At the HSEsol level, Zn₆AsP₂Br₃ (P2) (remark: doubtful: it includes the strain energy of another functional's geometry) shows a formation energy referenced to the P2 phases of Zn₂AsBr and Zn₂PBr of -5.589 meV per atom.